First-principles data

* anatase TiO2 with 1 La for Ti and 1 Cl for O in 8 formula units, lowest arrangement found, stress-free, space group Cm, the ideal anatase cell's axes a ≤ b: PBEsol (remark: the same calculation in r2SCAN+rVV10 missed its lab check; the anatase cell is partly reconstructed; its symmetry isn't settled) polar soft-mode frequency ωSM along a 287 cm^-1, wavenumber of the soft transverse optical phonon polarised along b 237 cm^-1, c-axis soft-mode frequency 268 cm^-1, a-axis soft-mode contribution normalized to the a-axis ionic dielectric constant 0.35, ratio of the soft-mode dielectric strength to the ionic permittivity along b 0.11, fraction of the c-axis ionic permittivity due to the soft mode 0.12
* rutile TiO2 with 2 Er for Ti and 1 O vacancy in 16 formula units, lowest arrangement found, stress-free, space group P1, the ideal rutile cell's axes a ≤ b: PBEsol (remark: the same calculation in r2SCAN+rVV10 missed its lab check; the rutile cell can't hold a distortion that may lower it; the cell is polar, so this may be a frozen ferroelectric's response; undoped rutile TiO2 comes out much too soft) polar soft-mode frequency ωSM along a 135 cm^-1, wavenumber of the soft transverse optical phonon polarised along b 63 cm^-1, c-axis soft-mode frequency 58 cm^-1, a-axis soft-mode contribution normalized to the a-axis ionic dielectric constant 0.10, ratio of the soft-mode dielectric strength to the ionic permittivity along b 0.11, fraction of the c-axis ionic permittivity due to the soft mode 0.41
* (La, Li) co-doped anatase TiO2 (1 La_Ti + 1 Li_i in 8 f.u.), minimum-energy configuration among those examined, symmetry P1, at zero applied stress, ideal anatase axes ordered a ≤ b: LDA (remark: the same calculation in r2SCAN+rVV10 missed its lab check; the cell is polar, so this may be a frozen ferroelectric's response) polar soft-mode frequency ωSM along a 232 cm^-1, wavenumber of the soft transverse optical phonon polarised along b 209 cm^-1, c-axis soft-mode frequency 274 cm^-1, a-axis soft-mode contribution normalized to the a-axis ionic dielectric constant 0.15, ratio of the soft-mode dielectric strength to the ionic permittivity along b 0.25, fraction of the c-axis ionic permittivity due to the soft mode 0.11
* (Lu, F) co-doped rutile TiO2 with 1 Lu replacing Ti and 1 F replacing O in 8 formula units, most stable configuration found, fully relaxed cell, orthorhombic Imm2, parent rutile axes with a ≤ b: LDA (remark: the same calculation in r2SCAN+rVV10 missed its lab check; undoped rutile TiO2 comes out much too soft) polar soft-mode frequency ωSM along a 79 cm^-1, wavenumber of the soft transverse optical phonon polarised along b 79 cm^-1, c-axis soft-mode frequency 180 cm^-1, a-axis soft-mode contribution normalized to the a-axis ionic dielectric constant 0.13, ratio of the soft-mode dielectric strength to the ionic permittivity along b 0.13, fraction of the c-axis ionic permittivity due to the soft mode 0.45
* perovskite cell of 8 BaTiO3 units with 7 of its titanium atoms replaced by hafnium, one stress-free SQS supercell, P4/m symmetry, apc ≤ bpc ≤ cpc: LDA (remark: the same calculation in r2SCAN+rVV10 missed its lab check; its symmetry isn't settled) polar soft-mode frequency ωSM along a 74 cm^-1, wavenumber of the soft transverse optical phonon polarised along b 74 cm^-1, c-axis soft-mode frequency 72 cm^-1, a-axis soft-mode contribution normalized to the a-axis ionic dielectric constant 0.61, ratio of the soft-mode dielectric strength to the ionic permittivity along b 0.61, fraction of the c-axis ionic permittivity due to the soft mode 0.62
* perovskite BaTiO3 supercell of 8 formula units with 1 Ti replaced by Ga and another 1 by Nb, stress-free monoclinic Cm phase, most stable ordering found, pseudocubic frame with a ≤ b ≤ c: PBEsol (remark: the same calculation in r2SCAN+rVV10 missed its lab check; the cell is polar, so this may be a frozen ferroelectric's response) polar soft-mode frequency ωSM along a 122 cm^-1, wavenumber of the soft transverse optical phonon polarised along b 122 cm^-1, c-axis soft-mode frequency 167 cm^-1, a-axis soft-mode contribution normalized to the a-axis ionic dielectric constant 0.15, ratio of the soft-mode dielectric strength to the ionic permittivity along b 0.15, fraction of the c-axis ionic permittivity due to the soft mode 0.19
* TiO2:Y (rutile, 2 Y_Ti + 1 V_O in 8 f.u.), lowest-energy configuration found, (110) film epitaxially strained to MoO2, space group P1, axes of the ideal rutile cell with a ≤ b: r2SCAN+rVV10 (remark: this method missed its lab check; the rutile cell is partly reconstructed; functionals give different space groups; for one orientation of the dopants; r2SCAN+rVV10 missed a lab check of how strain shifts anatase's soft mode; undoped rutile TiO2 comes out much too soft) polar soft-mode frequency ωSM along a 119 cm^-1, wavenumber of the soft transverse optical phonon polarised along b 216 cm^-1, c-axis soft-mode frequency 320 cm^-1, a-axis soft-mode contribution normalized to the a-axis ionic dielectric constant 0.14, ratio of the soft-mode dielectric strength to the ionic permittivity along b 0.10, fraction of the c-axis ionic permittivity due to the soft mode 0.09
* rutile TiO2 supercell (8 formula units) with 1 Hf substituting for Ti, stress-free, space group C2/m, the ideal rutile cell's axes a ≤ b: r2SCAN+rVV10 (remark: this method missed its lab check; undoped rutile TiO2 comes out much too soft) polar soft-mode frequency ωSM along a 52 cm^-1, wavenumber of the soft transverse optical phonon polarised along b 52 cm^-1, c-axis soft-mode frequency 77 cm^-1, a-axis soft-mode contribution normalized to the a-axis ionic dielectric constant 0.28, ratio of the soft-mode dielectric strength to the ionic permittivity along b 0.28, fraction of the c-axis ionic permittivity due to the soft mode 0.55
* rutile TiO2 with 1 Al for Ti and 1 Cl for O in 16 formula units, lowest arrangement found, stress-free, space group Cm, the ideal rutile cell's axes a ≤ b: r2SCAN+rVV10 (remark: this method missed its lab check; the rutile cell can't hold a distortion that may lower it; the cell is polar, so this may be a frozen ferroelectric's response; undoped rutile TiO2 comes out much too soft) polar soft-mode frequency ωSM along a 76 cm^-1, wavenumber of the soft transverse optical phonon polarised along b 76 cm^-1, c-axis soft-mode frequency 37 cm^-1, a-axis soft-mode contribution normalized to the a-axis ionic dielectric constant 0.22, ratio of the soft-mode dielectric strength to the ionic permittivity along b 0.22, fraction of the c-axis ionic permittivity due to the soft mode 0.77
* Ruddlesden-Popper Sr3Ti2O7 with 2 La for Sr and 2 Al for Ti in 2 formula units, lowest arrangement found, stress-free, space group Cmcm, the ideal Ruddlesden-Popper cell's axes a ≤ b: LDA (remark: the same calculation in r2SCAN+rVV10 missed its lab check) polar soft-mode frequency ωSM along a 161 cm^-1, wavenumber of the soft transverse optical phonon polarised along b 161 cm^-1, c-axis soft-mode frequency 209 cm^-1, a-axis soft-mode contribution normalized to the a-axis ionic dielectric constant 0.28, ratio of the soft-mode dielectric strength to the ionic permittivity along b 0.28, fraction of the c-axis ionic permittivity due to the soft mode 0.49
* perovskite phase of LaScO3, P21/m phase, (001) film, biaxial strain of +3%, a ≤ b in pseudocubic notation: r2SCAN+rVV10 (remark: this method missed its lab check; r2SCAN+rVV10 missed a lab check of how strain shifts anatase's soft mode) polar soft-mode frequency ωSM along a 121 cm^-1, wavenumber of the soft transverse optical phonon polarised along b 96 cm^-1, c-axis soft-mode frequency 156 cm^-1, a-axis soft-mode contribution normalized to the a-axis ionic dielectric constant 0.55, ratio of the soft-mode dielectric strength to the ionic permittivity along b 0.11, fraction of the c-axis ionic permittivity due to the soft mode 0.48
* rutile TiO2 supercell (8 formula units) with 1 Sn substituting for Ti, C2/m film in (110) orientation, epitaxial strain η = 0%, ideal rutile axes labeled so that a ≤ b: LDA (remark: the same calculation in r2SCAN+rVV10 missed its lab check; r2SCAN+rVV10 missed a lab check of how strain shifts anatase's soft mode; undoped rutile TiO2 comes out much too soft) polar soft-mode frequency ωSM along a 33 cm^-1, wavenumber of the soft transverse optical phonon polarised along b 33 cm^-1, c-axis soft-mode frequency 93 cm^-1, a-axis soft-mode contribution normalized to the a-axis ionic dielectric constant 0.70, ratio of the soft-mode dielectric strength to the ionic permittivity along b 0.70, fraction of the c-axis ionic permittivity due to the soft mode 0.53
* perovskite phase of SrTiO3, I4cm phase, (001) film, biaxial strain of -3%, a ≤ b in pseudocubic notation: r2SCAN+rVV10 (remark: this method missed its lab check; the cell is polar, so this may be a frozen ferroelectric's response; r2SCAN+rVV10 missed a lab check of how strain shifts anatase's soft mode; omits the quantum motion that keeps real SrTiO3 non-polar) polar soft-mode frequency ωSM along a 184 cm^-1, wavenumber of the soft transverse optical phonon polarised along b 184 cm^-1, c-axis soft-mode frequency 154 cm^-1, a-axis soft-mode contribution normalized to the a-axis ionic dielectric constant 0.30, ratio of the soft-mode dielectric strength to the ionic permittivity along b 0.30, fraction of the c-axis ionic permittivity due to the soft mode 0.33
* rutile (100) TiO2/GeO2 SL, m = 7 and n = 1 cation layers, stress σ = 0, SG P2/m, parent rutile basis: LDA (remark: the same calculation in r2SCAN+rVV10 missed its lab check; undoped rutile TiO2 comes out much too soft) polar soft-mode frequency ωSM along a 193 cm^-1, wavenumber of the soft transverse optical phonon polarised along b 164 cm^-1, c-axis soft-mode frequency 118 cm^-1, a-axis soft-mode contribution normalized to the a-axis ionic dielectric constant 0.49, ratio of the soft-mode dielectric strength to the ionic permittivity along b 0.83, fraction of the c-axis ionic permittivity due to the soft mode 0.39
* (001) TiO2/HfO2 SL (anatase), 3 and 1 cation planes in turn, stress-free, space group C2, the ideal anatase cell's axes a ≤ b: r2SCAN+rVV10 (remark: this method missed its lab check; functionals disagree on whether it's polar; the cell is polar, so this may be a frozen ferroelectric's response; its symmetry isn't settled) polar soft-mode frequency ωSM along a 103 cm^-1, wavenumber of the soft transverse optical phonon polarised along b 103 cm^-1, c-axis soft-mode frequency 103 cm^-1, a-axis soft-mode contribution normalized to the a-axis ionic dielectric constant 0.11, ratio of the soft-mode dielectric strength to the ionic permittivity along b 0.11, fraction of the c-axis ionic permittivity due to the soft mode 0.12
* TiO2 (rutile), stress-free, space group P42/mnm, the ideal rutile cell's axes a ≤ b: LDA (remark: the same calculation in r2SCAN+rVV10 missed its lab check; undoped rutile TiO2 comes out much too soft) polar soft-mode frequency ωSM along a 129 cm^-1, wavenumber of the soft transverse optical phonon polarised along b 129 cm^-1, c-axis soft-mode frequency 124 cm^-1, a-axis soft-mode contribution normalized to the a-axis ionic dielectric constant 0.97, ratio of the soft-mode dielectric strength to the ionic permittivity along b 0.97, fraction of the c-axis ionic permittivity due to the soft mode 1
* (B + Ta)-doped rutile TiO2 (8-f.u. cell, Ti sites substituted with 1 B and 1 Ta), most stable configuration found, cell and ions fully relaxed, P1 symmetry, ideal rutile axes (a ≤ b): LDA (remark: the same calculation in r2SCAN+rVV10 missed its lab check; the cell is polar, so this may be a frozen ferroelectric's response; undoped rutile TiO2 comes out much too soft) polar soft-mode frequency ωSM along a 52 cm^-1, wavenumber of the soft transverse optical phonon polarised along b 52 cm^-1, c-axis soft-mode frequency 251 cm^-1, a-axis soft-mode contribution normalized to the a-axis ionic dielectric constant 0.26, ratio of the soft-mode dielectric strength to the ionic permittivity along b 0.14, fraction of the c-axis ionic permittivity due to the soft mode 0.43
* rutile TiO2, (111) film clamped to the lattice of WO2, space group C2/c, the ideal rutile cell's axes a ≤ b: r2SCAN+rVV10 (remark: this method missed its lab check; r2SCAN+rVV10 missed a lab check of how strain shifts anatase's soft mode; undoped rutile TiO2 comes out much too soft) polar soft-mode frequency ωSM along a 128 cm^-1, wavenumber of the soft transverse optical phonon polarised along b 128 cm^-1, c-axis soft-mode frequency 97 cm^-1, a-axis soft-mode contribution normalized to the a-axis ionic dielectric constant 0.16, ratio of the soft-mode dielectric strength to the ionic permittivity along b 0.16, fraction of the c-axis ionic permittivity due to the soft mode 0.15
* (P, N) co-doped rutile TiO2 with 1 P replacing Ti and 1 N replacing O in 8 formula units, most stable configuration found, cell and ions fully relaxed, P1 symmetry, ideal rutile axes (a ≤ b): r2SCAN+rVV10 (remark: this method missed its lab check; the cell is polar, so this may be a frozen ferroelectric's response; undoped rutile TiO2 comes out much too soft) polar soft-mode frequency ωSM along a 105 cm^-1, wavenumber of the soft transverse optical phonon polarised along b 105 cm^-1, c-axis soft-mode frequency 163 cm^-1, a-axis soft-mode contribution normalized to the a-axis ionic dielectric constant 0.10, ratio of the soft-mode dielectric strength to the ionic permittivity along b 0.12, fraction of the c-axis ionic permittivity due to the soft mode 0.19
* anatase TiO2 with 4 Sc for Ti and 4 Sb for Ti in 8 formula units, lowest arrangement found, stress-free, space group I-4m2, the ideal anatase cell's axes a ≤ b: PBEsol (remark: the same calculation in r2SCAN+rVV10 missed its lab check) polar soft-mode frequency ωSM along a 272 cm^-1, wavenumber of the soft transverse optical phonon polarised along b 272 cm^-1, c-axis soft-mode frequency 360 cm^-1, a-axis soft-mode contribution normalized to the a-axis ionic dielectric constant 0.36, ratio of the soft-mode dielectric strength to the ionic permittivity along b 0.36, fraction of the c-axis ionic permittivity due to the soft mode 0.12
* TiO2:Ga (rutile, 2 Ga_Ti + 1 V_O in 12 f.u.), lowest arrangement found, stress-free, space group Pmm2, the ideal rutile cell's axes a ≤ b: r2SCAN+rVV10 (remark: this method missed its lab check; the cell is polar, so this may be a frozen ferroelectric's response; undoped rutile TiO2 comes out much too soft) polar soft-mode frequency ωSM along a 64 cm^-1, wavenumber of the soft transverse optical phonon polarised along b 64 cm^-1, c-axis soft-mode frequency 52 cm^-1, a-axis soft-mode contribution normalized to the a-axis ionic dielectric constant 0.37, ratio of the soft-mode dielectric strength to the ionic permittivity along b 0.37, fraction of the c-axis ionic permittivity due to the soft mode 0.65
* TiO2:Al (rutile, 2 Al_Ti + 1 V_O in 16 f.u.), P1 configuration, lowest in energy of those found, (101) film with in-plane lattice 50% of the way from unstrained to RuO2-matched, ideal rutile setting: PBEsol (remark: the same calculation in r2SCAN+rVV10 missed its lab check; the rutile cell can't hold a distortion that may lower it; for one orientation of the dopants; the cell is polar, so this may be a frozen ferroelectric's response; r2SCAN+rVV10 missed a lab check of how strain shifts anatase's soft mode; undoped rutile TiO2 comes out much too soft) polar soft-mode frequency ωSM along a 75 cm^-1, wavenumber of the soft transverse optical phonon polarised along b 75 cm^-1, c-axis soft-mode frequency 53 cm^-1, a-axis soft-mode contribution normalized to the a-axis ionic dielectric constant 0.49, ratio of the soft-mode dielectric strength to the ionic permittivity along b 0.44, fraction of the c-axis ionic permittivity due to the soft mode 0.77
* RP-type layered perovskite Sr3Ti2O7, (001) film clamped to the lattice of SrMoO3, space group Fmm2, the ideal Ruddlesden-Popper cell's axes a ≤ b: r2SCAN+rVV10 (remark: this method missed its lab check; functionals give different space groups; the cell is polar, so this may be a frozen ferroelectric's response; r2SCAN+rVV10 missed a lab check of how strain shifts anatase's soft mode) polar soft-mode frequency ωSM along a 81 cm^-1, wavenumber of the soft transverse optical phonon polarised along b 81 cm^-1, c-axis soft-mode frequency 197 cm^-1, a-axis soft-mode contribution normalized to the a-axis ionic dielectric constant 0.52, ratio of the soft-mode dielectric strength to the ionic permittivity along b 0.52, fraction of the c-axis ionic permittivity due to the soft mode 0.19
* RP-type layered perovskite Ba2HfO4, pseudomorphic (001) layer, in-plane strain εxx = εyy = +2%, P42/ncm, indexed on the ideal RP cell with b ≥ a: PBEsol (remark: the same calculation in r2SCAN+rVV10 missed its lab check; functionals give different space groups; r2SCAN+rVV10 missed a lab check of how strain shifts anatase's soft mode) polar soft-mode frequency ωSM along a 87 cm^-1, wavenumber of the soft transverse optical phonon polarised along b 87 cm^-1, c-axis soft-mode frequency 138 cm^-1, a-axis soft-mode contribution normalized to the a-axis ionic dielectric constant 0.64, ratio of the soft-mode dielectric strength to the ionic permittivity along b 0.64, fraction of the c-axis ionic permittivity due to the soft mode 0.38